Computed values

compound	symmetry	system	method	average volume per atom [Å^3/atom]
ScNbSi2	Pmc2_1	(001)-plane biaxial strain: -0.5%	PET-OMat-S (machine-learned potential)	16.4